formula	space group	system	method	remark	result
InSe monolayer, free-standing, with one top-side Se point vacancy and one Ag atom	-	-	rev-vdW-DF2 on r2SCAN+rVV10 geometries	the same calculation in r2SCAN+rVV10 missed its lab check	adsorption energy at the most stable site, relative to the isolated atom (positive = bound) 1.71 eV; transition-state energy relative to the isolated atom, for passage through the sheet -0.47 eV; lowest-energy-site energy with respect to an adatom on the pristine monolayer -0.86 eV; energy of the penetration transition state referenced to the adatom on the pristine sheet 0.39 eV
low-density non-crystalline InGaZnO$_4$ (mass density 5.24 g/cm³)	-	Zn atom (bonded to 4 O; 3.02 Å from the defect) at interstitial H (charge +1; as a hydroxyl; nearest metals In at 2.8 Å, Zn at 2.9 Å, In at 3.0 Å, Zn at 3.0 Å and In at 3.1 Å)	HSE06 on r2SCAN geometries	such values missed their lab check; a learned potential made the glass; includes a lasting rearrangement of the glass	⁶⁷Zn NQCC (C_Q) 31.0 MHz
non-crystalline Si$_3$N$_4$ with areal densities of 4.3 F and 4.3 NH per square nanometre	-	tricarbonyl(trimethylenemethane)ruthenium adsorbed, A = 1.16 nm² per cell	r2SCAN+rVV10	one patch of a glass that a learned potential made; the slab has a lower form	change in surface dipole moment per simulation cell upon adsorption (positive when its positive end faces outward) -0.02 e Å; zero-point energy (ZPE) contribution to the adsorption energy 0.02 eV; entropy change upon adsorption within the harmonic approximation, T = 250 °C, p = 1 bar -175 J/(mol K)
hydroxyl-covered (0001) face of alpha-Al$_2$O$_3$ bearing 15.3 bridged OH groups per square nanometre	-	surface O atom (bonded to H and 2 Al, and to Hf of the adsorbate; 0.1 Å above the adsorbate-free surface's top heavy atom; one of 2 alike) beside the adsorbed product of the step O-H* + Hf(OMe)4 → O-Hf(OMe)3* + MeOH, adsorbed at an areal density of 0.73/nm²	HSE06 ΔSCF on r2SCAN+rVV10 geometries	its lab check passed, but had no case like this; the product may have lower forms	O 1s BE (vs. E$_{vac}$ of the adsorbate-free surface, one-point calibration to experiment) 536.24 eV; ΔBE(O 1s) vs. the substrate peak 2.09 eV
[NbCl$_5$(H$_2$O)] in water	-	oct., spin mult. 1	B3LYP-D4/C-PCM with no outer waters	-	d$_{min}$(Nb–Cl) 2.292 Å; longest Nb–Cl bond distance 2.360 Å; Nb–OH2 bond length 2.220 Å
the reaction AlH(N(CH3)3)* → Al(N(CH3)3)* + H* on Al-terminated RuAl(100)	-	-	RPBE//rev-vdW-DF2	-	activation energy (E$_a$) relative to the adsorbed reactant state 0.70 eV
Ta	No. 229	tensile axis ∥ [100], all other σ$_{ij}$ = 0	r2SCAN	-	E (small strain) 139 GPa
gas-phase dissociation ZnEt(NHMe) → Zn(NHMe) + C2H5	-	-	CCSD(T)//ωB97X-D3(BJ)	not checked against measurements	bond dissociation energy at 0 K 3.13 eV